Within r2SCAN+rVV10, amorphous Sb23Se77 (remark: a learned potential made the glass; this method failed its lab check; its conductivities tend to be low) is found to have a vibrational thermal conductivity at 100 K in the Allen–Feldman model of 0.137 W/m·K, a vibrational thermal conductivity at 150 K in the Allen–Feldman model of 0.144 W/m·K, a vibrational thermal conductivity at 200 K in the Allen–Feldman model of 0.147 W/m·K, a vibrational thermal conductivity at 250 K in the Allen–Feldman model of 0.148 W/m·K, a vibrational thermal conductivity at 400 K in the Allen–Feldman model of 0.150 W/m·K and a vibrational thermal conductivity at 500 K in the Allen–Feldman model of 0.150 W/m·K. Within r2SCAN+rVV10, a-Si0.6La0.24Al0.16OxNy (N/(N+O) = 0.59) (remark: a learned potential made the glass; this method failed its lab check; its conductivities tend to be low) is found to have a vibrational thermal conductivity at 600 K in the Allen–Feldman model of 1.02 W/m·K. a-Si0.71B0.24P0.05O1.905 was studied in r2SCAN+rVV10 (remark: a learned potential made the glass; the cells have voids; this method failed its lab check; its conductivities tend to be low), where its vibrational thermal conductivity at 600 K in the Allen–Feldman model equals 0.975 W/m·K. a-La0.56Al0.44O1.5 was studied in r2SCAN+rVV10 (remark: a learned potential made the glass; this method failed its lab check; its conductivities tend to be low), where its vibrational thermal conductivity at 600 K in the Allen–Feldman model equals 0.865 W/m·K. Within r2SCAN+rVV10, a-Ge7Sb32Se61 (remark: a learned potential made the glass; this method failed its lab check; its conductivities tend to be low) is found to have a vibrational thermal conductivity at 600 K in the Allen–Feldman model of 0.168 W/m·K. a-Si0.66Ca0.34O1.66 was studied in r2SCAN+rVV10 (remark: a learned potential made the glass; this method failed its lab check; its conductivities tend to be low), where its vibrational thermal conductivity at 600 K in the Allen–Feldman model equals 0.962 W/m·K. amorphous Hf52Al35Ti13 oxide was studied in r2SCAN+rVV10 (remark: a learned potential made the glass; this method failed its lab check; its conductivities tend to be low), where its vibrational thermal conductivity at 100 K in the Allen–Feldman model equals 0.390 W/m·K, its vibrational thermal conductivity at 150 K in the Allen–Feldman model equals 0.578 W/m·K, its vibrational thermal conductivity at 200 K in the Allen–Feldman model equals 0.729 W/m·K, its vibrational thermal conductivity at 250 K in the Allen–Feldman model equals 0.843 W/m·K, its vibrational thermal conductivity at 400 K in the Allen–Feldman model equals 1.04 W/m·K and its vibrational thermal conductivity at 500 K in the Allen–Feldman model equals 1.10 W/m·K. Within r2SCAN+rVV10, a-Si0.61Ti0.3Nb0.09O2.045 (remark: a learned potential made the glass; this method failed its lab check; its conductivities tend to be low) is found to have a vibrational thermal conductivity at 100 K in the Allen–Feldman model of 0.441 W/m·K, a vibrational thermal conductivity at 150 K in the Allen–Feldman model of 0.594 W/m·K, a vibrational thermal conductivity at 200 K in the Allen–Feldman model of 0.697 W/m·K, a vibrational thermal conductivity at 250 K in the Allen–Feldman model of 0.771 W/m·K, a vibrational thermal conductivity at 400 K in the Allen–Feldman model of 0.906 W/m·K and a vibrational thermal conductivity at 500 K in the Allen–Feldman model of 0.955 W/m·K. Within r2SCAN+rVV10, a-AlOxNy (N/(N+O) = 0.39) (remark: a learned potential made the glass; this method failed its lab check; its conductivities tend to be low) is found to have a vibrational thermal conductivity at 600 K in the Allen–Feldman model of 1.89 W/m·K. Within r2SCAN+rVV10, a-Bi0.63Pb0.37O1.315 (remark: a learned potential made the glass; this method failed its lab check; its conductivities tend to be low) is found to have a vibrational thermal conductivity at 600 K in the Allen–Feldman model of 0.432 W/m·K. amorphous Ge5Te55Se40 was studied in r2SCAN+rVV10 (remark: a learned potential made the glass; this method failed its lab check; its conductivities tend to be low), where its vibrational thermal conductivity at 600 K in the Allen–Feldman model equals 0.133 W/m·K. Within r2SCAN+rVV10, amorphous Ge25Sb17Se44Te14 (remark: a learned potential made the glass; this method failed its lab check; its conductivities tend to be low) is found to have a vibrational thermal conductivity at 100 K in the Allen–Feldman model of 0.139 W/m·K, a vibrational thermal conductivity at 150 K in the Allen–Feldman model of 0.146 W/m·K, a vibrational thermal conductivity at 200 K in the Allen–Feldman model of 0.150 W/m·K, a vibrational thermal conductivity at 250 K in the Allen–Feldman model of 0.151 W/m·K, a vibrational thermal conductivity at 400 K in the Allen–Feldman model of 0.153 W/m·K and a vibrational thermal conductivity at 500 K in the Allen–Feldman model of 0.153 W/m·K.